Calculated properties

Task: estimate the PBE result for a two-dimensional (2D) nanosheet of InGaSSe.
Answer: theoretical direct band gap 1.748 eV

Task: estimate the r2SCAN0 result for BaSrTiSnO₆ (space group Pmmm, orthorhombic) (under 7.5 GPa).
Answer: theoretical direct band gap 5.671 eV

Task: estimate the GW (G₀W₀@PBE) result for SbB₂N₃ (space group P6₃/mcm, hexagonal).
Answer: theoretical direct band gap 0.967 eV

Task: estimate the HSE06@PBE result for Ga6P4SbAs (space group Pm) (-1.2% biaxial strain in the (001) plane).
Answer: theoretical direct band gap 1.220 eV